DFT results

1. Cu2RhBr6 (space group C2/m): r2SCAN Curie temperature 43 K, spin-wave stiffness 198 meV Å², exchange stiffness 0.37 pJ/m
2. RbK2Cu2Cl6 (space group C2/m): r2SCAN Curie temperature 12 K, spin-wave stiffness 34 meV Å², exchange stiffness 0.04 pJ/m
3. Eu$_{2}$N$_{8}$Si$_{5}$ (space group #31): r2SCAN+U Curie temperature 20 K, molecular-field ordering temperature 43 K, Θ$_{CW}$ 43 K, bandwidth of the spin-wave dispersion 6.1 meV, spin-wave stiffness 4.2 meV Å², exchange stiffness 0.13 pJ/m; vs lab value: Curie temperature 13 K (magnetic susceptibility)
4. SrEuCu2S2F2 (space group P4mm): r2SCAN+U Curie temperature 1.7 K, molecular-field ordering temperature 2.7 K, Θ$_{CW}$ 2.7 K, bandwidth of the spin-wave dispersion 0.28 meV, spin-wave stiffness 0.50 meV Å², exchange stiffness 0.01 pJ/m
5. Co$_{6}$SiV (space group #123): r2SCAN Curie temperature 768 K, molecular-field ordering temperature 1130 K, Θ$_{CW}$ -168 K, bandwidth of the spin-wave dispersion 775 meV, spin-wave stiffness 501 meV Å², exchange stiffness 16 pJ/m
6. C15 EuRh$_{2}$: r2SCAN+U Curie temperature 242 K, molecular-field ordering temperature 264 K, Θ$_{CW}$ 264 K
7. Ba6Bi2NSe (space group P21/c): r2SCAN Curie temperature 16 K, molecular-field ordering temperature 18 K, Θ$_{CW}$ 18 K, bandwidth of the spin-wave dispersion 72 meV, spin-wave stiffness 346 meV Å², exchange stiffness 0.32 pJ/m
8. BiY$_{2}$ (space group #129): r2SCAN Curie temperature 86 K, molecular-field ordering temperature 181 K, Θ$_{CW}$ 181 K
9. Sc2As (space group P-62m): r2SCAN Curie temperature 149 K
10. Eu2MnSi2O7 (space group P-421m): r2SCAN+U Curie temperature 7.7 K, molecular-field ordering temperature 12 K, Θ$_{CW}$ -10 K, bandwidth of the spin-wave dispersion 2.0 meV, spin-wave stiffness 3.6 meV Å², exchange stiffness 0.08 pJ/m
11. Ba4LuMn3O12 (space group R-3m): r2SCAN Curie temperature 48 K, molecular-field ordering temperature 98 K, Θ$_{CW}$ -16 K, bandwidth of the spin-wave dispersion 35 meV, spin-wave stiffness 113 meV Å², exchange stiffness 0.34 pJ/m
12. HfAgAu (space group I4mm): r2SCAN Curie temperature 70 K, molecular-field ordering temperature 98 K, bandwidth of the spin-wave dispersion 274 meV
13. FeSc$_{6}$Sn$_{2}$ (space group #189): r2SCAN Curie temperature 447 K, molecular-field ordering temperature 577 K, Θ$_{CW}$ 577 K, bandwidth of the spin-wave dispersion 183 meV
14. Sc6FeBi2 (space group P-62m): r2SCAN Curie temperature 181 K, molecular-field ordering temperature 237 K, Θ$_{CW}$ 237 K, bandwidth of the spin-wave dispersion 96 meV
15. CoNi$_{4}$PdSe$_{8}$ (space group #216): r2SCAN Curie temperature 438 K, molecular-field ordering temperature 497 K, Θ$_{CW}$ 497 K, bandwidth of the spin-wave dispersion 182 meV
16. CeIrO$_{6}$Ra$_{2}$ (space group #225): r2SCAN Curie temperature 193 K, molecular-field ordering temperature 271 K, Θ$_{CW}$ 271 K, bandwidth of the spin-wave dispersion 192 meV